First-principles data

B2 CoSc(110) surface, 13.0 Å thick film by r²SCAN+rVV10 -> theoretical bandgap energy 0.00 eV; vs observed: bulk CoSc (CsCl type, Pm-3m): band gap = 0 eV (a metal, no gap)
CuCN2 (copper carbodiimide) (space group Cmcm), sheet, 2 monolayers by DFT-LDA -> theoretical bandgap energy 0.00 eV
Nb2Ru3Al (space group P4/mmm) by BEEF-vdW -> theoretical bandgap energy 0.00 eV
Al2InSb3(010) surface (space group Cc), 20.0 Å thick film by r2SCAN meta-GGA -> theoretical bandgap energy 1.02 eV
Al8RuOs2Fe (space group Pm) by HSE06 hybrid DFT -> theoretical bandgap energy 0.00 eV
ordered Sn0.5Ge0.5Te (space group Pmc2_1), sheet, 2 monolayers by rVV10 (remark: doubtful: the cells may differ in a second way, such as a distortion that only some of them made, so their differences needn't come from the stated change) -> theoretical bandgap energy 0.63 eV
Al5Co4Ru, (101) film, approximately 11 Å thick, {510} in cubic notation, with germanium replacing the outermost aluminum by HSE06 hybrid DFT -> theoretical bandgap energy 0.00 eV
Al2ZnPtY(100) surface (space group I4mm), 8.2 Å thick film by DFT (PBEsol) -> theoretical bandgap energy 0.00 eV
Ni2ScP2(100) surface (space group I4/mmm), 7.4 Å thick film by HSE03 -> theoretical bandgap energy 0.00 eV
ordered SnS0.2Se0.8(100) surface (space group C2/m), 6.0 Å thick film by HSE06 hybrid DFT -> theoretical bandgap energy 1.09 eV
NiCo (space group P-6m2) by LDA (VWN) -> theoretical bandgap energy 0.00 eV
NbCaGe (space group I4/mmm) by HISS -> theoretical bandgap energy 0.00 eV